DFT results

the gas-phase reaction SiCl3(OtBu) → SiCl3(OH) + Me2C=CH2 was studied in transition-state theory on r2SCAN-D4//PBE0-D3(BJ) (remark: not checked against measurements), where its log10(k∞/s⁻¹) at 200 °C equals -4.9, its log10(k∞/s⁻¹) at 300 °C equals -1.6 and its log10(k∞/s⁻¹) at 400 °C equals 0.7.

Within transition-state theory on ωB97M-V//PBE0-D3(BJ), the gas-phase reaction Ge(NEt2)2 → Ge(NHEt)(NEt2) + C2H4 (remark: not checked against measurements) is found to have a log10(k∞/s⁻¹) at 200 °C of -16.4, a log10(k∞/s⁻¹) at 300 °C of -11.2 and a log10(k∞/s⁻¹) at 400 °C of -7.5.

the gas-phase reaction InMe2(NHiPr) → InHMe2 + HN=CMe2 was studied in transition-state theory on ωB97M-V//PBE0-D3(BJ) (remark: not checked against measurements), where its log10(k∞/s⁻¹) at 200 °C equals -0.7, its log10(k∞/s⁻¹) at 300 °C equals 1.7 and its log10(k∞/s⁻¹) at 400 °C equals 3.5.

Within transition-state theory on r2SCAN-D4//PBE0-D3(BJ), the gas-phase reaction BiH2(NCO) → BiH + HNCO (remark: not checked against measurements; the products need a change of spin) is found to have a log10(k∞/s⁻¹) at 200 °C of -2.6, a log10(k∞/s⁻¹) at 300 °C of 0.2 and a log10(k∞/s⁻¹) at 400 °C of 2.2.

Within transition-state theory on PBE0-D3(BJ), the gas-phase reaction InH2(NiPr2) → InH3 + iPrN=CMe2 (remark: not checked against measurements) is found to have a log10(k∞/s⁻¹) at 200 °C of -0.1, a log10(k∞/s⁻¹) at 300 °C of 2.3 and a log10(k∞/s⁻¹) at 400 °C of 3.9.

Within transition-state theory on PBE0-D3(BJ), the gas-phase reaction MgEt2 → MgHEt + C2H4 (remark: not checked against measurements) is found to have a log10(k∞/s⁻¹) at 200 °C of -2.0, a log10(k∞/s⁻¹) at 300 °C of 0.6 and a log10(k∞/s⁻¹) at 400 °C of 2.5.

Within transition-state theory on ωB97M(2)//PBE0-D3(BJ), the gas-phase reaction SiCl3(NiPr2) → SiHCl3 + iPrN=CMe2 (remark: not checked against measurements) is found to have a log10(k∞/s⁻¹) at 200 °C of -17.9, a log10(k∞/s⁻¹) at 300 °C of -12.4 and a log10(k∞/s⁻¹) at 400 °C of -8.6.

Within transition-state theory on r2SCAN-D4//PBE0-D3(BJ), the gas-phase reaction WHBr3 → WBr2 + HBr (remark: not checked against measurements; the products need a change of spin) is found to have a log10(k∞/s⁻¹) at 200 °C of -20.5, a log10(k∞/s⁻¹) at 300 °C of -14.4 and a log10(k∞/s⁻¹) at 400 °C of -10.1.

Within transition-state theory on PBE0-D3(BJ), the gas-phase reaction TeH(OtBu) → TeH(OH) + Me2C=CH2 (remark: not checked against measurements) is found to have a log10(k∞/s⁻¹) at 200 °C of -9.4, a log10(k∞/s⁻¹) at 300 °C of -5.3 and a log10(k∞/s⁻¹) at 400 °C of -2.5.

the gas-phase reaction InH2(OiPr) → InH3 + Me2CO was studied in transition-state theory on ωB97M(2)//PBE0-D3(BJ) (remark: not checked against measurements), where its log10(k∞/s⁻¹) at 200 °C equals 1.5, its log10(k∞/s⁻¹) at 300 °C equals 3.5 and its log10(k∞/s⁻¹) at 400 °C equals 4.9.

Within transition-state theory on ωB97M(2)//PBE0-D3(BJ), the gas-phase reaction Sb(NMe2)3 → SbH(NMe2)2 + MeN=CH2 (remark: not checked against measurements) is found to have a log10(k∞/s⁻¹) at 200 °C of -14.4, a log10(k∞/s⁻¹) at 300 °C of -9.5 and a log10(k∞/s⁻¹) at 400 °C of -6.1.

Within transition-state theory on CCSD(T)//PBE0-D3(BJ), the gas-phase reaction Si(tBu)(OMe)3 → SiH(OMe)3 + Me2C=CH2 (remark: not checked against measurements) is found to have a log10(k∞/s⁻¹) at 200 °C of -26.0, a log10(k∞/s⁻¹) at 300 °C of -19.3 and a log10(k∞/s⁻¹) at 400 °C of -14.5.